According to DFT-r2SCAN, a V(As)-Te(As) pair in cubic aluminum arsenide (charge 0) (remark: leaves out electrons in basins with no nucleus) has a 2-atom average of the As net atomic charge (Bader) at 4.2 Å from the defect center of -1.92 e, a Bader effective charge of an individual Al atom at a distance of 4.4 Å from the defect center of 1.96 e, a Bader effective charge of an individual As atom at a distance of 5.2 Å from the defect center of -1.98 e, a 2-atom average of the As net atomic charge (Bader) at 5.3 Å from the defect center of -1.99 e, a Bader effective charge of an individual As atom at a distance of 5.6 Å from the defect center of -1.94 e and a Bader effective charge of an individual Al atom at a distance of 5.9 Å from the defect center of 1.99 e.
According to DFT-r2SCAN, a Si(As)-Se(As) pair in zinc-blende gallium arsenide (F-43m, no. 216) (charge 0) has a 4-atom average of the As net atomic charge (Bader) at 5.3 Å from the defect center of -0.67 e and a 2-atom average of the As net atomic charge (Bader) at 6.0 Å from the defect center of -0.67 e.